Formula, System, Functional, Outward normal displacement Δz of TiH at 119.8 fs [angstrom], Outward normal displacement Δz of TiH at 157.3 fs [angstrom]
"TiN (100) (bare starting surface, added hydrogen coverage 1.4 nm⁻²)", "recoil ejection of TiH from the surface, single 8.95 eV recoil event, entire TiH fragment knocked perpendicularly away from the surface, initially held by 5 Ti–N bonds with its Ti atom 1.75 Å lower than the highest atom, lateral cell area 0.71 nm², 0 K", r²SCAN molecular dynamics, 3.52, 4.00